First-principles data

Compound & Symmetry & System & Method & Remark & ω_max(Γ) [cm^-1] & measured \\
\hline
germanium oxide & Pna21, No. 33 & +1% [100] uniaxial strain & DFT-r2SCAN & without LO-TO splitting & 949 & unstrained GeO2 (rutile, P42/mnm): highest zone-centre phonon = 870 cm⁻¹ (single crystal, B2g, Raman) \\